Calculated properties

We ran r2SCAN+rVV10 with independent particles and HSE06's gap, at 589 nm on Rb2TaNbN4 [I-4] and found that its refractive-index anisotropy Δn at 589 nm (when below the direct energy gap) is 0.002 and its refractive index at 589 nm (for photon energies below the direct gap) is 2.48.
We ran phonons alone in PBEsol, at 300 K on LuCo2Ge2 [I4/mmm] and found that its electron mean free path λ (300 K) is 8.7 nm.
When CaY2Ge2Te2 [R-3m] is calculated with r2SCAN+rVV10, the volume is 26.6 Å^3/atom.
We ran r2SCAN on CsRb2LuF6 [P21/c] and found that its volume is 21.6 Å^3/atom.
When SrZnOS [P63mc] is calculated with r2SCAN+rVV10, the ΔHf is -2.03 eV/atom.
When Cs2Ni3S4 [P63/mmc] is calculated with HSE06, the theoretical Eg^dir is 2.75 eV.
When BaHgS2 [Cmc21] is calculated with vdW-DF-cx, the net magnetic moment μ is 0.00 μB/atom.
We ran r2SCAN+rVV10 on SrBiI [P4/nmm] and found that its net magnetic moment μ is 0.00 μB/atom.